Simulation summary

- reduced-density amorphous InGaZnO4 (ρ = 5.24 g cm⁻³), O atom (bonded to 3 In; 3.94 Å from the defect) at an O vacancy (charge +2; the missing O was bonded to 1 In and 2 Zn; nearest metals Zn at 2.2 Å, In at 2.4 Å, Zn at 3.0 Å, Ga at 3.1 Å and Ga at 3.2 Å): LAK on r²SCAN geometries (remark: such values missed their lab check; a learned potential made the glass) C_Q(¹⁷O) 4.65 MHz